Computed values

Formula	Symmetry	Case	Theory	Result
YSc2In2N5	R3m	+0.5% uniaxial strain along [0001]	DFT-r2SCAN	lattice constant a 3.297 Å; lattice constant c 40.19 Å; density 6.299 g/cm³; mean distance to the nearest neighbour 2.312 Å; shortest distance from In to its first shell of neighbours 2.329 Å; longest distance from In to its first shell of neighbours 2.348 Å
W4AuGeC2	P-6m2	on the lattice of Cr4AuGeC2	SevenNet-0 (machine-learned potential)	elastic constant C44 196.8 GPa; Poisson's ratio (Hill average) 0.408; longitudinal speed of sound in a polycrystal 6.673 km/s; transverse speed of sound in a polycrystal 2.629 km/s; elastic Debye temperature 395.2 K